Computed values

Within r2SCAN+D3(BJ), a free-standing 2D crystal of Hf3S2SeTe3 (P31m, no. 157) (2 layers) is found to have an E_vac − E_CBM of 4.7 eV.

Within hybrid DFT (HSE06), IrCs3F6(010) surface (C2/m, no. 12) (6.4 Å film) is found to have a calculated Eg^dir of 3.139 eV.

A Va_Te^0 center in HgCdTe2 (P3121, no. 152) (36-atom cell) was studied in DD-PBE0, where its calculated widest DOS gap near the Fermi level EF equals 1.291 eV and its calculated occupied-unoccupied gap equals 1.291 eV.

YLa3Si4 (Amm2, no. 38) was studied in HISS+SOC, where its D(E) averaged from about 0.4 eV below to about 0.4 eV above EF equals 0.544 states/eV per atom and its alloy formation enthalpy from the Cmcm parent compounds LaSi and YSi equals 4.558 meV per atom.